{"compound": "tetragonal Ac2Mo2O7", "space_group": "I4_1/a", "method": "r²SCAN+U", "bulk modulus B0 [GPa]": 173}
{"compound": "rhombohedral PtSe", "space_group": "R-3m", "method": "r2SCAN meta-GGA", "bulk modulus B0 [GPa]": 57}
{"compound": "monoclinic KNiO2", "space_group": "C2/m", "method": "r2SCAN meta-GGA", "bulk modulus B0 [GPa]": 42}
{"compound": "rhombohedral Hf2TaMoMn5", "space_group": "R-3m", "method": "r2SCAN meta-GGA", "bulk modulus B0 [GPa]": 119}
{"compound": "tetragonal VWB2", "space_group": "I4_1md", "method": "r2SCAN meta-GGA", "bulk modulus B0 [GPa]": 327}
{"compound": "cubic LiFe4GaO8", "space_group": "F-43m", "method": "r²SCAN+U", "bulk modulus B0 [GPa]": 161}
{"compound": "cubic NiIn2", "space_group": "Fm-3m", "method": "r2SCAN meta-GGA", "bulk modulus B0 [GPa]": 93}
{"compound": "Mn3FeRuW3O16", "space_group": "C2", "method": "r²SCAN+U", "bulk modulus B0 [GPa]": 155}
{"compound": "monoclinic Nb2O3 (niobium(III) oxide)", "space_group": "C2/c", "method": "r2SCAN meta-GGA", "bulk modulus B0 [GPa]": 227}
{"compound": "rhombohedral ordered Ta1.5Nb1.5Ir11", "space_group": "R3", "method": "r2SCAN meta-GGA", "bulk modulus B0 [GPa]": 347}
{"compound": "rhombohedral MoAuGeP3", "space_group": "R3m", "method": "r²SCAN+rVV10", "bulk modulus B0 [GPa]": 112}
{"compound": "triclinic CuCo2O4 (copper cobaltite)", "space_group": "P-1", "method": "r²SCAN+U", "bulk modulus B0 [GPa]": 169}
{"compound": "triclinic VAsO5 (vanadyl arsenate)", "space_group": "P1", "method": "r2SCAN meta-GGA", "bulk modulus B0 [GPa]": 8}
{"compound": "tetragonal Cd2SeI2", "space_group": "I-4m2", "method": "r²SCAN+D4", "bulk modulus B0 [GPa]": 16}
{"compound": "triclinic Cs8CrO5(N3)3F", "space_group": "P1", "method": "r²SCAN+rVV10", "bulk modulus B0 [GPa]": 15}
{"compound": "tetragonal MnFe4N5", "space_group": "I4/m", "method": "r2SCAN meta-GGA", "bulk modulus B0 [GPa]": 173}